According to optB88-vdW, Sn at the As position in orthorhombic AlAs2Na3 in No. 72 (on 1 of 16 sublattice sites) has a total spin magnetic moment of the cell of 1.001 μ_B and a largest single-site spin moment (m_max) of 0.243 μ_B.
At the TM level, the (110) facet of orthorhombic AlGaInSb3 in No. 38 (d_slab = 8.2 Å) (remark: doubtful: it includes the strain energy of another functional's geometry) shows an E_surf of 0.59 J/m².
According to r2SCAN meta-GGA, the (11-20) facet of trigonal Bi2NiPt in No. 164 (d_slab = 4.3 Å) has an E_surf of 0.49 J/m².
At the HSE06 hybrid DFT level, AgSbSe3 in C2/m shows a calculated bandgap of 0.00 eV.
At the HSE06 hybrid DFT level, monoclinic Co4Ge4Ti3Zr in No. 8 shows an average DOS within approximately ±0.4 eV of the Fermi level of 0.446 states/eV per atom and an E_mix (ref. TiCoGe and ZrCoGe, both P63mc) of -2.033 meV/atom.
At the HISS level, neutral Si on the Ni site in tetragonal Ni2Si2Sr in No. 139 (periodic cell with 25 atoms) shows an average DOS within approximately ±0.4 eV of the Fermi level of 0.335 states/eV per atom.
At the rev-vdW-DF2 level, Re at the Ta position (14-fold site) in tetragonal SeTa2 in No. 129 (on 1 of 16 sublattice sites) shows an average DOS within approximately ±0.4 eV of the Fermi level of 0.626 states/eV per atom.
At the SevenNet-l3i5 (machine-learned potential) level, a neutral missing N atom (site 1 of 7) in monoclinic CMo4N7Zr4 in No. 6 (32-atom supercell, referenced to the pure elements) shows an E_f of 2.39 eV.
At the HISS level, N substituting for S (site 2 of 4) in Hf2S2SeTe in P1 (1 in 8) shows an average DOS within approximately ±0.4 eV of the Fermi level of 0.166 states/eV per atom.
At the HSE06 hybrid DFT level, a neutral missing N atom in tetragonal BN4Zr5 in No. 87 (30-atom supercell, referenced to the pure elements) (remark: doubtful: it includes the strain energy of another functional's geometry) shows an E_f of 3.25 eV.
At the HISS level, the (100) facet of tetragonal Ge2LaNiRu in No. 119 (d_slab = 6.1 Å) shows an average DOS within approximately ±0.2 eV of the Fermi level of 0.319 states/eV per atom.
According to HSE06 hybrid DFT, a neutral missing La atom (12-fold site) in tetragonal Ge2La2Pd5 in No. 123 (periodic cell with 36 atoms) has an average DOS within approximately ±0.4 eV of the Fermi level of 0.435 states/eV per atom.
At the MACE-MPA-0+D3(BJ) (machine-learned potential) level, tetragonal Ag3Cl4Li in No. 121 shows a minimum optical phonon frequency ω_min at the Γ point (imaginary modes negative) of 24.32 1/cm.
At the vdW-DF3-opt2 level, a (11-20) surface slab of AlInSc4 (ca. 7 Å thick, outermost aluminum exchanged for gallium) shows an average DOS within approximately ±0.2 eV of the Fermi level of 1.410 states/eV per atom.
According to r2SCAN+SOC, Zn at the Ti position in perovskite AlCTi3 (on 1 of 24 sublattice sites) has an energy of substitution of 1.75 eV.
According to WC, the (11-20) facet of rhombohedral NY5 in No. 166 (d_slab = 3.5 Å) has an average DOS within approximately ±0.2 eV of the Fermi level of 1.782 states/eV per atom.
According to DFT (PBEsol), the (10-10) facet of hexagonal Al3Co2PtZr3 in No. 189 (d_slab = 12.0 Å) has a calculated bandgap of 0.00 eV.
At the r2SCAN+D3(BJ)-ATM level, Ga substituting for In in InNbO4 in P2/c (1 in 4) shows an energy of substitution of -0.05 eV.
According to HSE06 hybrid DFT, the (100) facet of monoclinic Co2Ni3Pd in No. 12 (d_slab = 8.2 Å) has a work function Φ of 4.29 eV.
At the DFT (PBEsol) level, Sn substituting for Bi (14-fold site) in Sr8Bi4OF2 in I4/mmm (1 in 8) shows an energy of substitution of 1.30 eV.
According to r2SCAN meta-GGA, a neutral O vacancy in CdO in Pm-3n (24-atom cell, Cd-rich) has an E_f of 0.56 eV.
According to DFT-LDA, orthorhombic NiZr3 in No. 63 has an average DOS within approximately ±0.4 eV of the Fermi level of 1.111 states/eV per atom.
According to DD-r2SCANH+SOC, monoclinic AgBi2FO3 in No. 11 has a calculated largest energy gap near the Fermi level of 2.908 eV and a calculated energy of the lowest unoccupied state relative to the highest occupied state of 2.908 eV.
According to DFT (PBEsol), tetragonal magnesium germanium nitride (MgGeN2) in No. 122 has a directionally averaged hole effective mass (harmonic mean) of 0.534 m0, a modulus of rigidity (Hill average) of 78.80 GPa, a Young's modulus (Voigt–Reuss–Hill average) of 202.2 GPa, an elastic stiffness c11 of 243.9 GPa and an elastic stiffness c12 of 100.2 GPa.
At the r2SCAN meta-GGA level, monoclinic Cs4PdPtTe4 in No. 12 shows a cell volume per atom of 39.0 Å^3/atom.
At the optB86b-vdW+SOC level, the (110) facet of tetragonal Al5Co2IrNi2 in No. 99 (d_slab = 4.1 Å) (remark: doubtful: it includes the strain energy of another functional's geometry) shows an E_surf of 2.23 J/m².
At the DFT (PBEsol) level, a neutral missing U atom in hexagonal B2Fe3U in No. 191 (periodic cell with 36 atoms) shows a spin polarisation in the vicinity of the Fermi level of 16.95 %.
According to HISS, the (010) facet of monoclinic AlGePSr2 in No. 11 (d_slab = 12.7 Å) has a calculated bandgap of 0.93 eV.
According to GFN1-xTB (tight binding), monoclinic S2Se3TeW3 in No. 8 (remark: doubtful: it relaxed to a cell whose proportions differ from the given one's by over 8%) has a directionally averaged hole effective mass (harmonic mean) of 0.541 m0, a frequency of the highest optical mode at Γ in the computed cell of 404.6 1/cm and an E_mix (ref. W3S5Te and W3Se5Te, both Cm) of -17.40 meV/atom.
At the HSE06+D3(BJ) level, Ge at the Bi position in orthorhombic BiHO6Se2 in No. 36 (on 1 of 4 sublattice sites) shows a calculated largest energy gap near the Fermi level of 2.346 eV and a calculated energy of the lowest unoccupied state relative to the highest occupied state of 0.000 eV.
At the HSEsol level, the (100) facet of tetragonal Ag2Al2La in No. 129 (d_slab = 11.0 Å) shows a calculated bandgap of 0.00 eV.
At the DFT (PBEsol) level, orthorhombic NbW in No. 65 shows an average DOS within approximately ±0.2 eV of the Fermi level of 0.616 states/eV per atom and an average Fermi velocity of 7.589 10⁵ m/s.